First-principles data

Within HSE06, an Oᵢ center in c-indium oxide (N↑ − N↓ equivalent to 1 μB at q = +1 and 0 μB at q = 0) (remark: the host also self-traps holes; from an extrapolated curve; such barriers missed their lab check, and real ones can be far lower) is found to have a classical barrier for hole capture at charge state 0 (configuration-coordinate diagram) of 0.01 eV and a Marcus activation energy for hole capture by the defect in charge state 0 of 0.02 eV.
Within r2SCAN ΔSCF on r2SCAN+rVV10 geometries, a surface O atom (bonded to 3 Cu, and to Hf of the adsorbate; 0.3 Å above the adsorbate-free surface's top heavy atom; one of 2 alike) beside the adsorbed product of the step HfCl4 → HfCl3* + Cl* on bare (111) face of Cu₂O (adsorbed at an areal density of 0.81/nm²) (remark: its lab check passed, but had no case like this; another termination may be more stable; the surface is metastable, as it has a lower form; the product may have lower forms; less sure, as electrons probably drifted into a level that the hole pulls down) is found to have an O 1s binding energy (referenced to the vacuum level of the adsorbate-free surface, calibrated to one measured line) of 535.61 eV, an O 1s core-level shift with respect to the substrate line of -0.12 eV and a screening component of the substrate-referenced oxygen 1s binding-energy shift of 0.06 eV.
Within r2SCAN+rVV10, a 6-atom Ir cluster on bare WC(0001), ending in W (lowest form found, unreacted with the surface) (remark: this method missed its lab check; a larger cell may hold a lower, longer shape) is found to have a binding energy per atom relative to isolated adatoms (positive = bound) of 0.35 eV, a ΔE for detaching one adatom to infinite separation on the surface of 0.61 eV, an energy per atom above the bulk-metal reference of -0.11 eV, an average binding energy per atom of the supported cluster, free-atom reference (positive = bound) of 7.68 eV, a dissociation energy into adsorbed 4-atom and 2-atom clusters of 0.99 eV and a dissociation energy into adsorbed 3-atom and 3-atom clusters of 0.75 eV.
Within r2SCAN, the Sc(Hf)–Hᵢ complex in HZO [Pc] (polar orthorhombic phase, Hf and Zr in alternate (001) planes, charge +1, C1 symmetry, local vibrational mode: the 3rd highest of 3, a bend or wag of H across its bond to O) (remark: may lie within the host's longitudinal optical band) is found to have a mode frequency (harmonic) of 822 cm-1 and a harmonic frequency ω with an O atom 0.98 Å away from the defect's H labeled as ¹⁸O instead of ¹⁶O of 820 cm-1.